DFT results

According to r2SCAN+rVV10, NH₃ adsorbed on Co(0001) bearing a monolayer H overlayer in fcc hollows (coverage 1.19 per nm², intact) has a shortest N-Co bond length between adsorbate and surface of 2.32 angstrom and a maximum change in N–H bond length upon adsorption of 0.001 angstrom.